DFT results

crystal; space group; system; theory; remark; result; experiment
NbReMo2Se8; Pmm2, #25; -; rev-vdW-DF2; -; density of states within about 0.4 eV of the Fermi level 0.444 states/eV per atom; -
Na2PdF3Br; Amm2, #38; -; r²SCAN; doubtful; hole mass (harmonic mean over directions) 0.985 m_e; -
V2MoCr; Cmmm, #65; -; r²SCAN; -; volume 13.2 Å³/atom; -
Rb2PbO3; Cmc2_1, #36; in the Cs2PbO3 lattice; GGA-PBEsol; -; calculated smallest direct gap 1.332 eV; -
CaC4Se4; I4_1/amd, #141; -; r2SCAN+D3(BJ); without LO-TO splitting; top optical phonon 2134 cm-1; -
PtAgCu; P3m1, #156; -; r2SCAN+D3(BJ); -; "density of states within about 0.2 eV of the Fermi level 0.333 states/eV per atom; mean Fermi velocity 9.016 10⁵ m/s; Drude plasma energy (mean over directions) 7.180 eV; Drude plasma energy (in the basal plane) 7.694 eV; Drude plasma energy (along c) 6.020 eV; resistivity times mean free path, ρλ (mean over directions) 8.988 10⁻¹⁶ Ω m²"; -
zinc selenide; -; -; HSE; -; calculated band gap 2.43 eV; band gap = 2.71 eV (zincblende, 300 K)
Ga3N2As; P3m1; +1% biaxial strain in the (10-10) plane; GGA-PBEsol; without LO-TO splitting; top optical phonon 621 cm-1; -
ordered In0.2Al0.8P; Cm, #8; -; HSE; -; volume 21.4 Å³/atom; -
SrLaPSe; R3m, #160; under biaxial strain of +1.6% in the (0001) plane, other dimensions fixed; TASK; -; calculated smallest direct gap 2.372 eV; -
Ba3Sn2O7; Cmmm, #65; under biaxial strain of +2% in the (001) plane, other dimensions fixed; r2SCAN+D3(BJ); -; "mean electronic relative permittivity 4.038; long-wavelength refractive index (mean over directions) 2.010"; -
In2GaBi3; Cm, #8; -; r²SCAN; -; density of states within about 0.2 eV of the Fermi level 0.405 states/eV per atom; -
InAl2GaAsBi3; Pm, #6; -; r²SCAN; -; lowest optical phonon at the zone centre (negative if imaginary) 21.00 cm⁻¹; -
MgGeP2O8; C2/m, #12; [001] axis strained uniaxially by +2%; r²SCAN; -; "lattice constant a 7.666 Å; lattice constant b 5.130 Å; lattice constant c 6.489 Å; density 3.735 g/cm³; mean distance to the nearest neighbour 1.591 Å; shortest distance from Mg to its first shell of neighbours 1.964 Å"; -
Hf2AsP; R3m; -; HSE; -; density of states within about 0.2 eV of the Fermi level 0.087 states/eV per atom; -
Ba2MgIn3; Cm, #8; at a pressure of 0.5 GPa; r²SCAN; without LO-TO splitting; top optical phonon 218 cm-1; -